Calculated properties

4H-SiC(11-20), clean before adsorbing 3.7 Cl nm⁻², reaction Cl(g) → Cl(surface), 1.07 nm² surface cell by RPBE//r²SCAN+rVV10 (remark: r2SCAN+rVV10 missed its lab check on metals) => mean reaction energy between zero coverage and this coverage -3.11 eV
half-OH, half-H terminated Ge(100)-(2×1) surface (one of each per dimer, every OH on the same side of the row) with F in place of 1.6 OH per nm², reaction OH(surface) + 1/2 F2(g) → F(surface) + 1/2 O2(g) + 1/2 H2(g), 1.28 nm² surface cell by r²SCAN+rVV10 (remark: this method missed its lab check on metals) => mean reaction energy between zero coverage and this coverage -0.61 eV
initially bare Ru(10-10), after adsorbing 8.7 Br per nm², reaction HBr(g) → Br(surface) + 1/2 H2(g), 0.92 nm² cell by rev-vdW-DF2//r²SCAN+rVV10 (remark: r2SCAN+rVV10 missed its lab check; r2SCAN+rVV10's magnetism here may be an artefact) => mean reaction energy between zero coverage and this coverage -1.72 eV
originally adsorbate-free Si(100) with buckled dimer rows in p(2×2) order, with 10.2 N nm⁻² added by adsorption, reaction N(g) → N(surface), 1.18 nm² surface cell by RPBE//r²SCAN+rVV10 (remark: r2SCAN+rVV10 missed its lab check on metals; a rebuilt layer, which a real surface needn't reach) => mean reaction energy between zero coverage and this coverage -6.03 eV
S-adsorbed W(110) (θ = 3.5 S/nm², initially adsorbate-free surface), reaction S(g) → S(surface), 0.85 nm² surface cell by RPBE//r²SCAN+rVV10 (remark: r2SCAN+rVV10 missed its lab check) => mean reaction energy between zero coverage and this coverage -5.79 eV
GaN (0001) slab carrying 0.75 F per top Ga plus 5.7 adsorbed HF per nm², reaction HF(g) → HF(surface, split or whole), 1.05 nm² surface cell by HSE06//r²SCAN+rVV10 (remark: not checked against measurements; a rebuilt layer, which a real surface needn't reach; the polar slab has an unscreened field) => mean reaction energy between zero coverage and this coverage -1.17 eV, mean energy of reaction for raising the coverage from 3.8 per nm² to this value -0.88 eV
initially clean monoclinic WO3(001) with 3.7 O atoms per nm² replaced by S, reaction O(surface) + H2S(g) → S(surface) + H2O(g), 1.08 nm² surface cell by r²SCAN+rVV10 (remark: not checked against measurements) => mean reaction energy between zero coverage and this coverage 0.12 eV, mean energy of reaction for raising the coverage from 2.8 per nm² to this value 0.12 eV
initially clean SrO-ended tetragonal SrTiO3(001) slab in which 0.8 O nm⁻² have each been replaced by 2 Br, reaction O(surface) + 2 HBr(g) → 2 Br(surface) + H2O(g), 1.21 nm² surface cell by rev-vdW-DF2//r²SCAN+rVV10 (remark: not checked against measurements) => mean reaction energy between zero coverage and this coverage -3.60 eV
diamond(100)-(2×1), with one H on each dimer atom, after adsorbing 2.0 O per nm², reaction H2O(g) → O(surface) + H2(g), 1.01 nm² surface cell by HSE06//r²SCAN+rVV10 (remark: r2SCAN+rVV10 missed its lab check on metals; a rebuilt layer, which a real surface needn't reach) => mean reaction energy between zero coverage and this coverage 0.96 eV
initially bare Pd(111), after adsorbing 11.4 Br per nm², reaction HBr(g) → Br(surface) + 1/2 H2(g), 0.79 nm² cell by r²SCAN+rVV10 (remark: this method missed its lab check; a rebuilt layer, which a real surface needn't reach; its electronic state is in doubt; r2SCAN+rVV10's magnetism here may be an artefact) => mean reaction energy between zero coverage and this coverage -0.81 eV
initially unpassivated InP(110) with hydrogen adsorbed to an areal density of 12.2 atoms/nm², reaction 1/2 H2(g) → H(surface), 1.47 nm² surface cell by HSE06//r²SCAN+rVV10 (remark: r2SCAN+rVV10 missed its lab check on metals; a rebuilt layer, which a real surface needn't reach) => mean energy of reaction for raising the coverage from 10.9 per nm² to this value 0.37 eV
Cl-adsorbed Au(100) (θ = 0.7 Cl/nm², initially adsorbate-free surface), reaction Cl(g) → Cl(surface), 1.34 nm² surface cell by RPBE//r²SCAN+rVV10 (remark: r2SCAN+rVV10 missed its lab check) => mean reaction energy between zero coverage and this coverage -2.18 eV
S-adsorbed Rh(100) (θ = 0.9 S/nm², initially adsorbate-free surface), reaction 1/2 S2(g) → S(surface), 1.15 nm² surface cell by RPBE//r²SCAN+rVV10 (remark: r2SCAN+rVV10 missed its lab check) => mean reaction energy between zero coverage and this coverage -3.10 eV
initially bare cubic TaN(100), after adsorbing 20.8 H per nm², reaction 1/2 H2(g) → H(surface), 0.77 nm² cell by rev-vdW-DF2//r²SCAN+rVV10 (remark: not checked against measurements; a rebuilt layer, which a real surface needn't reach; r2SCAN+rVV10's magnetism here may be an artefact; the slab may be too thin; the starting surface has a lower form) => mean reaction energy between zero coverage and this coverage -0.37 eV, mean energy of reaction for raising the coverage from 15.6 per nm² to this value -0.52 eV
OH-covered m-ZrO2(001) with 7.5 nm⁻² bridge-bonded OH, after one-for-one Br-for-OH exchange of 0.9 OH nm⁻², reaction OH(surface) + 1/2 Br2(g) → Br(surface) + 1/2 O2(g) + 1/2 H2(g), 1.07 nm² surface cell by r²SCAN+rVV10 (remark: not checked against measurements) => mean reaction energy between zero coverage and this coverage 1.98 eV
reorganized amorphous Al2O3 surface with OH termination after HCl adsorption to a coverage of 0.9 nm⁻², reaction HCl(g) → HCl(surface, split or whole), 1.11 nm² surface cell by HSE06//r²SCAN+rVV10 (remark: not checked against measurements; a rebuilt layer, which a real surface needn't reach; one patch of a glass that a learned potential made) => mean reaction energy between zero coverage and this coverage -1.54 eV